Simulation summary

DFT-LDA gives a (001)-oriented Sr$_2$AgO$_4$ surface (space group I4/mmm, No. 139) (film thickness 12.5 Å) (remark: doubtful) a density of states within about 0.2 eV of the Fermi level of 0.182 states/eV per atom. r2SCAN meta-GGA gives a (010)-oriented FeNiB$_2$ surface (space group Pmc2$_1$, No. 26) (film thickness 7.8 Å) (remark: doubtful) a density of states within about 0.2 eV of the Fermi level of 0.706 states/eV per atom. DFT (PBE) predicts that the (100) surface of ZrTiGeSi3 (space group C2) (6.5 Å film) has a density of states within about 0.2 eV of the Fermi level of 0.585 states/eV per atom. PBE+D3(BJ) predicts that the (10-10) surface of LiAg (space group R-3m) (6.8 Å film) has a density of states within about 0.2 eV of the Fermi level of 0.339 states/eV per atom. r2SCAN meta-GGA predicts that a (100)-oriented Ca$_3$Au surface (space group Pnma, No. 62) (film thickness 7.8 Å) (remark: doubtful) has a density of states within about 0.2 eV of the Fermi level of 0.694 states/eV per atom. r2SCAN meta-GGA predicts that the (001) surface of MoPt2-type VPt2 (space group Immm) (16.8 Å film) has a density of states within about 0.2 eV of the Fermi level of 1.001 states/eV per atom. DFT (PBE) gives WSiC2 (space group P63mc) a density of states within about 0.2 eV of the Fermi level of 0.359 states/eV per atom. DFT (PBEsol) gives a (110)-oriented CoNiGeSi surface (space group Pmm2, No. 25) (film thickness 4.4 Å) a density of states within about 0.2 eV of the Fermi level of 0.944 states/eV per atom. DFT (PBEsol) predicts that a (110) film of Ac (about 10 Å thick, with Pb for the outermost Ac) (remark: doubtful) has a density of states within about 0.2 eV of the Fermi level of 1.359 states/eV per atom. PW91 gives a (001)-oriented B1 ZrN surface (film thickness 4.6 Å) a density of states within about 0.2 eV of the Fermi level of 0.479 states/eV per atom. rev-vdW-DF2 predicts that a (110)-oriented Hf$_2$CN surface (space group P4/mmm, No. 123) (film thickness 9.1 Å) has a density of states within about 0.2 eV of the Fermi level of 0.183 states/eV per atom. PBE+D3(BJ) gives δ-AuSn a density of states within about 0.2 eV of the Fermi level of 0.318 states/eV per atom and a mean Fermi velocity of 11.40 10⁵ m/s. DFT (PBEsol) gives a (100)-oriented MnP-type FeP surface (space group Pnma, No. 62) (film thickness 5.1 Å) (remark: not the ground state) a density of states within about 0.2 eV of the Fermi level of 0.703 states/eV per atom, a spin polarisation near the Fermi level of -25.72 % and a largest spin moment on one atom of 1.274 μB. rSCAN gives a two-dimensional crystal of BiTaS$_2$Se$_2$ (space group Cm, No. 8) (1-layer slab) a density of states within about 0.2 eV of the Fermi level of 0.244 states/eV per atom. DFT (PBE) predicts that a (100)-oriented FeNi$_4$ surface (space group C2/m, No. 12) (film thickness 3.6 Å) has a density of states within about 0.2 eV of the Fermi level of 1.567 states/eV per atom, a spin polarisation near the Fermi level of -77.06 % and a largest spin moment on one atom of 2.876 μB. PW91 gives a film, in (11$\bar{2}$0) orientation, of TaB$_2$ (thickness ≈ 9 Å, Nb substituted for the outermost Ta) a density of states within about 0.2 eV of the Fermi level of 0.305 states/eV per atom. DFT (PBE) gives a (10$\bar{1}$0)-oriented CoPd surface (space group R$\bar{3}$m, No. 166) (film thickness 3.9 Å) a density of states within about 0.2 eV of the Fermi level of 1.314 states/eV per atom, a spin polarisation near the Fermi level of -76.55 % and a largest spin moment on one atom of 2.073 μB. r2SCAN meta-GGA predicts that a (110)-oriented SrZn$_2$Ag surface (space group P4/mmm, No. 123) (film thickness 4.9 Å) has a density of states within about 0.2 eV of the Fermi level of 0.478 states/eV per atom. PBE+D3 gives CuZn (space group R$\bar{3}$m, No. 166) a density of states within about 0.2 eV of the Fermi level of 0.269 states/eV per atom and a mean Fermi velocity of 11.66 10⁵ m/s. DFT-LDA predicts that the (001) surface of WMo (space group P21/m) (15.6 Å film) has a density of states within about 0.2 eV of the Fermi level of 0.644 states/eV per atom. DFT (PBEsol) predicts that a (010)-oriented TaWC$_2$ surface (space group C2/m, No. 12) (film thickness 4.7 Å) has a density of states within about 0.2 eV of the Fermi level of 0.544 states/eV per atom. DFT (PBEsol) predicts that fcc Fe (space group Fm-3m) (remark: not the ground state) has a density of states within about 0.2 eV of the Fermi level of 1.581 states/eV per atom, a mean Fermi velocity of 3.664 10⁵ m/s, a spin polarisation near the Fermi level of 9.89 % and a largest spin moment on one atom of 0.989 μB. Experiment gives it an ordered moment of 0.7 μB (fcc, for Fe, metastable fcc phase). DFT (PBEsol) gives a (11$\bar{2}$0)-oriented CoAg surface (space group P$\bar{6}$m2, No. 187) (film thickness 8.0 Å) a density of states within about 0.2 eV of the Fermi level of 1.113 states/eV per atom, a spin polarisation near the Fermi level of -59.67 % and a largest spin moment on one atom of 1.793 μB. AM05 gives a (10$\bar{1}$0)-oriented HfTi$_2$N$_3$ surface (space group P$\bar{3}$m1, No. 164) (film thickness 7.9 Å) a density of states within about 0.2 eV of the Fermi level of 0.497 states/eV per atom. DFT-LDA predicts that the (001) surface of TaNb2C3 (space group I4/mmm) (6.7 Å film) has a density of states within about 0.2 eV of the Fermi level of 0.398 states/eV per atom. DFT (PBE) predicts that the (100) surface of Pt2GeSi (space group Pmma) (5.0 Å film) has a density of states within about 0.2 eV of the Fermi level of 0.173 states/eV per atom. vdW-DF-cx gives a (100)-oriented ZrNiGe$_2$ surface (space group Pmn2$_1$, No. 31) (film thickness 3.9 Å) (remark: doubtful) a density of states within about 0.2 eV of the Fermi level of 0.460 states/eV per atom. WC predicts that full-Heusler Ni$_2$MnSn has a density of states within about 0.2 eV of the Fermi level of 0.625 states/eV per atom, a mean Fermi velocity of 4.602 10⁵ m/s, a spin polarisation near the Fermi level of -24.10 % and a largest spin moment on one atom of 3.743 μB. DFT (PBEsol) predicts that a (001)-oriented C49 TiSi$_2$ surface (space group Cmcm, No. 63) (film thickness 3.6 Å) has a density of states within about 0.2 eV of the Fermi level of 0.758 states/eV per atom. DFT (PBEsol) gives a (11$\bar{2}$0)-oriented ZrNbCN surface (space group P3m1, No. 156) (film thickness 9.4 Å) a density of states within about 0.2 eV of the Fermi level of 0.491 states/eV per atom. WC predicts that a (111)-oriented alpha-Cr surface (film thickness 4.1 Å) has a density of states within about 0.2 eV of the Fermi level of 0.858 states/eV per atom. DFT (PBE) gives TiHfCN (space group R-3m) a density of states within about 0.2 eV of the Fermi level of 0.311 states/eV per atom.